DFT (r2SCAN) gives In3Al3P2As4 in P3m1 a directionally averaged hole effective mass (harmonic mean) of 0.215 m0.